DFT results

[r2SCAN + SOC] Ca2Bi10O17 [Cm]: VB spin splitting = 4 meV, spin splitting ΔCB = 20 meV, spin-splitting strength α in the conduction band = 0.29 eV Å
[r2SCAN+rVV10] Cu2C4N2H3SCl [P-1]: electron effective mass along an axis tilted 3 degrees from [1−1−1] = 2.0 m_e, electron effective mass at 35° from the normal to the bc plane = 4.5 m_e, electron effective mass along an axis tilted 20 degrees from [110] = 9.2 m_e
[r2SCAN+rVV10] Sc2SeSBr2 [Pmm2]: conduction-band mass along the layers = 1.2 m_e, electron DOS effective mass = 1.5 m_e, conduction band effective density of states Nc at 300 K = 4.7e+19 per cm³, gap to the next-higher conduction band = 0.09 eV, effective mass of holes = 0.64 m_e, in-plane hole mass = 0.43 m_e
[r2SCAN+U+rVV10 shifted to the HSE06 gap] Zn2MnI6 [C2/m]: refractive index in the long-wavelength limit = 2.14, high-frequency relative permittivity = 4.58, optical constant n at 589 nm = 2.23, long-wavelength Δn = 0.086, Δn at 589 nm = 0.103, Abbe number = 17
[r2SCAN] Sr2CuO2Cl [R-3m]: size of the Cu NMR quadrupolar coupling CQ = 53.4 MHz, frequency of the uppermost Cu NQR line = 26.7 MHz, principal component of the electric field gradient at the oxygen site = 5.67 ×10²¹ V/m², O quadrupolar asymmetry parameter ηQ = 0.00, size of the O NMR quadrupolar coupling CQ = 3.51 MHz, frequency of the uppermost O NQR line = 1.05 MHz
[HSE06] Co2RhBr8 [C2/m]: calculated minimum vertical gap between the valence and conduction bands = 0.23 eV
[r2SCAN] Ta2O5 [Cm]: shear modulus = 79.0 GPa, elastic modulus = 201 GPa, ν = 0.27, ρ = 8.20 g/cm^3, B = 147 GPa, universal anisotropy index (5G_V/GR + KV/KR − 6) = 0.53 [measured: Ta2O5 (phase not stated): shear modulus = 58 GPa (effective C44 of textured sputtered film, surface acoustic waves), Young's modulus = 119 GPa (film, e-beam deposited on Co-Cr substrate), Poisson's ratio = 0.23 (deposited film), density = 8.2 g/cm³ (printed as specific gravity)]
[r2SCAN] Ba4Sr4Cu7CoO24 [Cm]: Ba 5d contribution to N(EF) in states per eV per Ba atom = 0.029, Sr 4d contribution to N(EF) in states per eV per Sr atom = 0.028, Cu 3d contribution to N(EF) in states per eV per Cu atom = 0.36, Co 3d contribution to N(EF) in states per eV per Co atom = 0.31, O 2p contribution to N(EF) in states per eV per O atom = 0.71
[r2SCAN] Lu2Ge2O7 [C2/m]: average electron effective mass = 0.42 m_e
[r2SCAN+rVV10 shifted to the HSE06 gap] KCaScBr6 [P-31c]: refractive index in the long-wavelength limit = 1.77, high-frequency relative permittivity = 3.13, optical constant n at 589 nm = 1.81, long-wavelength Δn = 0.012, Δn at 589 nm = 0.013, Abbe number = 27
[r2SCAN+rVV10] Cs2MnPo2 [Ibam]: E_f = -0.92 eV atom⁻¹
[r2SCAN] MnScInS4 [Imma]: Mn 3d contribution to N(EF) in states per eV per Mn atom = 0.019, Sc 3d contribution to N(EF) in states per eV per Sc atom = 0.005, In 5s contribution to N(EF) in states per eV per In atom = 0.002, In 5p contribution to N(EF) in states per eV per In atom = 0.00, S 3p contribution to N(EF) in states per eV per S atom = 0.008